{"formula": "orthorhombic LaTaO4", "case": "carriers: electrons", "xc": "HSE06", "electron effective mass m* along the axis of smallest mass (HSE06 hybrid functional, spin-orbit effects excluded) [mₑ]": 0.83, "maximum eigenvalue of the non-SOC HSE06 electron effective mass tensor [mₑ]": 2.60, "assured conduction-band density of states effective mass at the HSE06 level without spin–orbit interaction [mₑ]": 1.58, "N_v*K* (electrons, HSE06 w/o SOC)": 1.4, "assured electron complexity factor (HSE06, no SOC)": 1.1, "min[E_CB2(k) − E_CB1(k)] near the CBM (HSE06, SOC neglected) [eV]": 0.00}
{"formula": "Ba2Ta2O7", "sg": "Cmcm", "case": "carriers: electrons", "xc": "HSE06", "electron effective mass m* along the axis of smallest mass (HSE06 hybrid functional, spin-orbit effects excluded) [mₑ]": 0.52, "maximum eigenvalue of the non-SOC HSE06 electron effective mass tensor [mₑ]": 7.09, "assured conduction-band density of states effective mass at the HSE06 level without spin–orbit interaction [mₑ]": 1.58, "N_v*K* (electrons, HSE06 w/o SOC)": 1.4, "assured electron complexity factor (HSE06, no SOC)": 1.4, "min[E_CB2(k) − E_CB1(k)] near the CBM (HSE06, SOC neglected) [eV]": 0.03}